Calculated properties

compound	symmetry	functional	computed band gap [eV]
Ca₂NiSi₃	Pmmn	PBEsol	0.0